Within r2SCAN+rVV10, an In atom (in CH3In; bonded to C, and to 3 O of the surface) of the adsorbed product of the step O-H* + O-InMe2* → (O)2InMe* + CH4 (earlier: InMe3 binds at O-H and loses Me as CH4) on hydroxylated wurtzite ZnO(0001), with 5.6 bridging OH per nm² (coverage 0.92 per nm²) (remark: the slab has an unscreened polarization field; the product may have lower forms) is found to have a bond length In-C of 2.15 Å, a shortest bond length In-O (to the surface) of 2.07 Å, a longest bond length In-O (to the surface) of 2.18 Å and a height above the adsorbate-free surface's top heavy atom of 1.3 Å.